Calculated properties

Task: estimate the HSE06 + SOC result for holes in CuTaO3 in C2/m (remark: The holes are so heavy that they may hop rather than move in bands, which the calculation assumes).
Answer: S (600 K, doping 1e+18 cm⁻³) 810 μV/K, S (600 K, doping 1e+19 cm⁻³) 612 μV/K, S (600 K, doping 1e+20 cm⁻³) 413 μV/K and S (600 K, doping 1e+21 cm⁻³) 213 μV/K

Task: estimate the HSE06 + SOC result for holes in AuNb(PO4)2 in C2/m (remark: The holes are so heavy that they may hop rather than move in bands, which the calculation assumes).
Answer: S (600 K, doping 1e+18 cm⁻³) 784 μV/K, S (600 K, doping 1e+19 cm⁻³) 585 μV/K, S (600 K, doping 1e+20 cm⁻³) 386 μV/K and S (600 K, doping 1e+21 cm⁻³) 183 μV/K

Task: estimate the HSE06 + SOC result for holes in the valence band of CdI2-type I₂Mg.
Answer: S (600 K, doping 1e+18 cm⁻³) 670 μV/K, S (600 K, doping 1e+19 cm⁻³) 472 μV/K, S (600 K, doping 1e+20 cm⁻³) 278 μV/K and S (600 K, doping 1e+21 cm⁻³) 109 μV/K

Task: estimate the r2SCAN + SOC result for holes in the valence band of B₂Ir₂Zn in I4/mmm (remark: The undoped crystal's own electrons and holes change the coefficient by 10 μV/K or more up to 10²¹ per cm³ at 300 K, up to 10²¹ at 600 K and up to 10²¹ at 900 K, and the second set's often at heavier doping and lower temperature too. Those values hang on the overlap, and on giving electrons and holes the same relaxation time. r2SCAN can close a real gap. HSE06 gives these bands no gap).
Answer: S (600 K, doping 1e+18 cm⁻³) 8 μV/K, S (600 K, doping 1e+19 cm⁻³) 9 μV/K, S (600 K, doping 1e+20 cm⁻³) 11 μV/K and S (600 K, doping 1e+21 cm⁻³) 22 μV/K

Q: What does HSE06 + SOC give for holes in the valence band of delta′-NNb in P6₃/mmc?
A: The S (600 K, doping 1e+18 cm⁻³) is 14 μV/K, the S (600 K, doping 1e+19 cm⁻³) is 14 μV/K, the S (600 K, doping 1e+20 cm⁻³) is 14 μV/K and the S (600 K, doping 1e+21 cm⁻³) is 16 μV/K.

Task: estimate the HSE06 + SOC result for holes in the valence band of Ca₂O₈W₃ in Cm.
Answer: S (600 K, doping 1e+18 cm⁻³) 758 μV/K, S (600 K, doping 1e+19 cm⁻³) 560 μV/K, S (600 K, doping 1e+20 cm⁻³) 361 μV/K and S (600 K, doping 1e+21 cm⁻³) 161 μV/K

Task: estimate the HSE06 + SOC result for conduction-band electrons in Ba₂InO₅Y in Cmc2₁.
Answer: S (600 K, doping 1e+18 cm⁻³) -468 μV/K, S (600 K, doping 1e+19 cm⁻³) -273 μV/K and S (600 K, doping 1e+20 cm⁻³) -108 μV/K

Task: estimate the r2SCAN + SOC result for conduction-band electrons in AgAsS₃Zn in Cc.
Answer: S (600 K, doping 1e+18 cm⁻³) -683 μV/K, S (600 K, doping 1e+19 cm⁻³) -486 μV/K, S (600 K, doping 1e+20 cm⁻³) -297 μV/K and S (600 K, doping 1e+21 cm⁻³) -132 μV/K

Task: estimate the r2SCAN + SOC result for holes in the valence band of AgBaP in P6₃/mmc (remark: The undoped crystal's own electrons and holes change the coefficient by 10 μV/K or more up to 10¹⁸ per cm³ at 600 K and up to 10¹⁹ at 900 K, and the second set's often at heavier doping and lower temperature too. Those values hang on the gap, and on giving electrons and holes the same relaxation time. r2SCAN usually makes a gap too narrow. HSE06 gives these bands a gap of 0.74 eV).
Answer: S (600 K, doping 1e+18 cm⁻³) 298 μV/K, S (600 K, doping 1e+19 cm⁻³) 284 μV/K and S (600 K, doping 1e+20 cm⁻³) 119 μV/K

Task: estimate the r2SCAN + SOC result for conduction-band electrons in BiO₆SbW in C2.
Answer: S (600 K, doping 1e+18 cm⁻³) -604 μV/K, S (600 K, doping 1e+19 cm⁻³) -406 μV/K, S (600 K, doping 1e+20 cm⁻³) -211 μV/K and S (600 K, doping 1e+21 cm⁻³) -66 μV/K

Task: estimate the r2SCAN + SOC result for conduction-band electrons in As₂Ba₂O₂Zn₃ in I4/mmm (remark: The undoped crystal's own electrons and holes change the coefficient by 10 μV/K or more up to 10¹⁸ per cm³ at 600 K and up to 10¹⁹ at 900 K, and the second set's often at heavier doping and lower temperature too. Those values hang on the gap, and on giving electrons and holes the same relaxation time. r2SCAN usually makes a gap too narrow. HSE06 gives these bands a gap of 0.96 eV).
Answer: S (600 K, doping 1e+18 cm⁻³) -459 μV/K, S (600 K, doping 1e+19 cm⁻³) -277 μV/K and S (600 K, doping 1e+20 cm⁻³) -107 μV/K

Task: estimate the r2SCAN + SOC result for conduction-band electrons in AgO₆TaTe in P3̄1c (remark: The undoped crystal's own electrons and holes change the coefficient by 10 μV/K or more up to 10¹⁸ per cm³ at 900 K, and the second set's often at heavier doping and lower temperature too. Those values hang on the gap, and on giving electrons and holes the same relaxation time. r2SCAN usually makes a gap too narrow. HSE06 gives these bands a gap of 2.26 eV).
Answer: S (600 K, doping 1e+18 cm⁻³) -614 μV/K, S (600 K, doping 1e+19 cm⁻³) -416 μV/K, S (600 K, doping 1e+20 cm⁻³) -221 μV/K and S (600 K, doping 1e+21 cm⁻³) -52 μV/K

Task: estimate the HSE06 + SOC result for holes in the valence band of GaLaOSe₂ in Pca2₁.
Answer: S (600 K, doping 1e+18 cm⁻³) 544 μV/K, S (600 K, doping 1e+19 cm⁻³) 348 μV/K, S (600 K, doping 1e+20 cm⁻³) 176 μV/K and S (600 K, doping 1e+21 cm⁻³) 86 μV/K

Q: What does r2SCAN + SOC give for conduction-band electrons in Bi₃InS₆ in Cmc2₁ (remark: The undoped crystal's own electrons and holes change the coefficient by 10 μV/K or more up to 10¹⁸ per cm³ at 900 K, and the second set's often at heavier doping and lower temperature too. Those values hang on the gap, and on giving electrons and holes the same relaxation time. r2SCAN usually makes a gap too narrow. HSE06 gives these bands a gap of 1.46 eV)?
A: The S (600 K, doping 1e+18 cm⁻³) is -656 μV/K, the S (600 K, doping 1e+19 cm⁻³) is -458 μV/K, the S (600 K, doping 1e+20 cm⁻³) is -264 μV/K and the S (600 K, doping 1e+21 cm⁻³) is -89 μV/K.

Q: What does HSE06 + SOC give for conduction-band electrons in AlCo₂SbTa₂ in I4̄2d?
A: The S (600 K, doping 1e+18 cm⁻³) is -669 μV/K, the S (600 K, doping 1e+19 cm⁻³) is -471 μV/K, the S (600 K, doping 1e+20 cm⁻³) is -277 μV/K and the S (600 K, doping 1e+21 cm⁻³) is -112 μV/K.

Task: estimate the HSE result for holes in the valence band of O₅Sn₂W in P2₁/c.
Answer: S (600 K, doping 1e+18 cm⁻³) 747 μV/K, S (600 K, doping 1e+19 cm⁻³) 548 μV/K, S (600 K, doping 1e+20 cm⁻³) 350 μV/K and S (600 K, doping 1e+21 cm⁻³) 154 μV/K

Q: What does r2SCAN + SOC give for holes in the valence band of Ag₂HgS₄Si in I4̄2m (remark: The undoped crystal's own electrons and holes change the coefficient by 10 μV/K or more up to 10¹⁹ per cm³ at 900 K, and the second set's often at heavier doping and lower temperature too. Those values hang on the gap, and on giving electrons and holes the same relaxation time. r2SCAN usually makes a gap too narrow. HSE06 gives these bands a gap of 1.53 eV)?
A: The S (600 K, doping 1e+18 cm⁻³) is 668 μV/K, the S (600 K, doping 1e+19 cm⁻³) is 474 μV/K, the S (600 K, doping 1e+20 cm⁻³) is 278 μV/K and the S (600 K, doping 1e+21 cm⁻³) is 118 μV/K.

Task: estimate the HSE06 + SOC result for conduction-band electrons in GaHf₂Ni₂Sb in I4̄2d.
Answer: S (600 K, doping 1e+18 cm⁻³) -431 μV/K, S (600 K, doping 1e+19 cm⁻³) -404 μV/K, S (600 K, doping 1e+20 cm⁻³) -221 μV/K and S (600 K, doping 1e+21 cm⁻³) -73 μV/K

Q: What does r2SCAN + SOC give for holes in the valence band of FO₂Ta in Imma?
A: The S (600 K, doping 1e+18 cm⁻³) is 765 μV/K, the S (600 K, doping 1e+19 cm⁻³) is 566 μV/K, the S (600 K, doping 1e+20 cm⁻³) is 368 μV/K and the S (600 K, doping 1e+21 cm⁻³) is 174 μV/K.

Q: What does r2SCAN + SOC give for conduction-band electrons in NaCl-type LaSb (remark: The undoped crystal's own electrons and holes change the coefficient by 10 μV/K or more up to 10²⁰ per cm³ at 300 K, up to 10²⁰ at 600 K and up to 10²⁰ at 900 K, and the second set's often at heavier doping and lower temperature too. Those values hang on the overlap, and on giving electrons and holes the same relaxation time. r2SCAN can close a real gap. HSE06 gives these bands no gap)?
A: The S (600 K, doping 1e+18 cm⁻³) is -24 μV/K, the S (600 K, doping 1e+19 cm⁻³) is -25 μV/K, the S (600 K, doping 1e+20 cm⁻³) is -34 μV/K and the S (600 K, doping 1e+21 cm⁻³) is -42 μV/K.

Q: What does HSE06 + SOC give for conduction-band electrons in As₂Ca₂Mg in Cmc2₁?
A: The S (600 K, doping 1e+18 cm⁻³) is -493 μV/K, the S (600 K, doping 1e+19 cm⁻³) is -297 μV/K, the S (600 K, doping 1e+20 cm⁻³) is -126 μV/K and the S (600 K, doping 1e+21 cm⁻³) is -57 μV/K.

Task: estimate the HSE06 + SOC result for holes in the valence band of beta-CCuNS in P6₃mc.
Answer: S (600 K, doping 1e+18 cm⁻³) 634 μV/K, S (600 K, doping 1e+19 cm⁻³) 436 μV/K, S (600 K, doping 1e+20 cm⁻³) 245 μV/K and S (600 K, doping 1e+21 cm⁻³) 87 μV/K

Q: What does HSE06 + SOC give for electrons in Au3AsS3 in R3c?
A: The S (600 K, doping 1e+18 cm⁻³) is -598 μV/K, the S (600 K, doping 1e+19 cm⁻³) is -402 μV/K, the S (600 K, doping 1e+20 cm⁻³) is -224 μV/K and the S (600 K, doping 1e+21 cm⁻³) is -70 μV/K.

Q: What does r2SCAN + SOC give for holes in the valence band of B₂CaIr₂ in Fddd (remark: The undoped crystal's own electrons and holes change the coefficient by 10 μV/K or more up to 10²¹ per cm³ at 300 K, up to 10²¹ at 600 K and up to 10²¹ at 900 K, and the second set's often at heavier doping and lower temperature too. Those values hang on the overlap, and on giving electrons and holes the same relaxation time. r2SCAN can close a real gap. HSE06 gives these bands no gap)?
A: The S (600 K, doping 1e+18 cm⁻³) is 23 μV/K, the S (600 K, doping 1e+19 cm⁻³) is 23 μV/K, the S (600 K, doping 1e+20 cm⁻³) is 24 μV/K and the S (600 K, doping 1e+21 cm⁻³) is 29 μV/K.

Q: What does r2SCAN + SOC give for conduction-band electrons in BaCuP in P6₃/mmc (remark: The undoped crystal's own electrons and holes change the coefficient by 10 μV/K or more up to 10²⁰ per cm³ at 300 K, up to 10²¹ at 600 K and up to 10²¹ at 900 K, and the second set's often at heavier doping and lower temperature too. Those values, of which some even have their sign reversed, hang on the overlap, and on giving electrons and holes the same relaxation time. r2SCAN can close a real gap. HSE06 gives these bands no gap)?
A: The S (600 K, doping 1e+18 cm⁻³) is 0 μV/K, the S (600 K, doping 1e+19 cm⁻³) is -1 μV/K, the S (600 K, doping 1e+20 cm⁻³) is -5 μV/K and the S (600 K, doping 1e+21 cm⁻³) is -34 μV/K.

Q: What does HSE06 + SOC give for conduction-band electrons in C₃H₈CaNO₇P in P2₁?
A: The S (600 K, doping 1e+18 cm⁻³) is -715 μV/K, the S (600 K, doping 1e+19 cm⁻³) is -517 μV/K, the S (600 K, doping 1e+20 cm⁻³) is -319 μV/K and the S (600 K, doping 1e+21 cm⁻³) is -128 μV/K.

Task: estimate the r2SCAN + SOC result for conduction-band electrons in Ag₃P₆Si₃Sn₂ in I4̄3m (remark: The undoped crystal's own electrons and holes change the coefficient by 10 μV/K or more up to 10¹⁹ per cm³ at 600 K and up to 10²⁰ at 900 K, and the second set's often at heavier doping and lower temperature too. Those values hang on the gap, and on giving electrons and holes the same relaxation time. r2SCAN usually makes a gap too narrow. HSE06 gives these bands a gap of 0.49 eV).
Answer: S (600 K, doping 1e+18 cm⁻³) -64 μV/K, S (600 K, doping 1e+19 cm⁻³) -212 μV/K, S (600 K, doping 1e+20 cm⁻³) -217 μV/K and S (600 K, doping 1e+21 cm⁻³) -93 μV/K

Task: estimate the r2SCAN + SOC result for conduction-band electrons in AlBO₄Sr in Pccn.
Answer: S (600 K, doping 1e+18 cm⁻³) -498 μV/K, S (600 K, doping 1e+19 cm⁻³) -303 μV/K and S (600 K, doping 1e+20 cm⁻³) -128 μV/K

Task: estimate the r2SCAN + SOC result for conduction-band electrons in Bi₂Pt₃Se₂ in I2₁3 (remark: The undoped crystal's own electrons and holes change the coefficient by 10 μV/K or more up to 10²¹ per cm³ at 300 K, up to 10²¹ at 600 K and up to 10²¹ at 900 K, and the second set's often at heavier doping and lower temperature too. Those values hang on the overlap, and on giving electrons and holes the same relaxation time. r2SCAN can close a real gap. HSE06 gives these bands no gap).
Answer: S (600 K, doping 1e+18 cm⁻³) -11 μV/K, S (600 K, doping 1e+19 cm⁻³) -11 μV/K, S (600 K, doping 1e+20 cm⁻³) -10 μV/K and S (600 K, doping 1e+21 cm⁻³) -4 μV/K

Task: estimate the HSE06 + SOC result for holes in MoO2Br2 in Cc.
Answer: S (600 K, doping 1e+18 cm⁻³) 701 μV/K, S (600 K, doping 1e+19 cm⁻³) 503 μV/K, S (600 K, doping 1e+20 cm⁻³) 310 μV/K and S (600 K, doping 1e+21 cm⁻³) 141 μV/K

Task: estimate the r2SCAN + SOC result for holes in the valence band of Li₄O₅U in I4/m.
Answer: S (600 K, doping 1e+18 cm⁻³) 749 μV/K, S (600 K, doping 1e+19 cm⁻³) 552 μV/K, S (600 K, doping 1e+20 cm⁻³) 357 μV/K and S (600 K, doping 1e+21 cm⁻³) 186 μV/K

Q: What does r2SCAN + SOC give for holes in Ca2Sb2O2Se3 in C2/m (remark: The undoped crystal's own electrons and holes change the coefficient by 10 μV/K or more up to 10¹⁸ per cm³ at 600 K and up to 10¹⁹ at 900 K, and the second set's often at heavier doping and lower temperature too. Those values hang on the gap, and on giving electrons and holes the same relaxation time. r2SCAN usually makes a gap too narrow. HSE06 gives these bands a gap of 0.63 eV)?
A: The S (600 K, doping 1e+18 cm⁻³) is 278 μV/K, the S (600 K, doping 1e+19 cm⁻³) is 268 μV/K and the S (600 K, doping 1e+20 cm⁻³) is 117 μV/K.